compound, symmetry, method, total magnetic moment per atom [μB/atom]
Li₅YS₄, C2/m, r²SCAN+rVV10, 0.00
RbAg₂AsO₄, I4̄2m, r²SCAN, 0.00
K2Hf2S5, C2/c, r²SCAN+rVV10, 0.00
InAl₂P₃, Cmc2₁, HSE06, 0.00